{"compound": "iron aluminum silicide FeAlSi", "space_group": "I4mm, no. 107", "system": "Zn-on-Al substitution, 1-in-9 replacement", "method": "DFT-PBEsol", "density of electronic states g(E) within roughly 0.4 eV on either side of the Fermi level [states/eV per atom]": 0.345, "spin polarization near the Fermi level [%]": -6.40, "net spin magnetisation per cell [μB]": 7.664, "highest spin moment of any atom [μB]": 0.977}
{"compound": "barium titanium molybdenum oxide Ba2TiMoO6", "space_group": "I4/mmm, no. 139", "system": "neutral B interstitial defect, 30-atom supercell", "method": "DFT-PBEsol", "density of electronic states g(E) within roughly 0.4 eV on either side of the Fermi level [states/eV per atom]": 0.405}